amorphous InGaZnO4 of low density (4.75 g/cm³), O atom (bonded to 1 In, 1 Ga and 1 Zn at 1.82 to 2.13 Å) (the lower in coupling of 2 such), defect-free, quenched sample 2
functional: HSE06 on r2SCAN geometries
remark: such values missed their lab check; a learned potential made the glass
nuclear quadrupole coupling constant C_Q of ¹⁷O: 5.48 MHz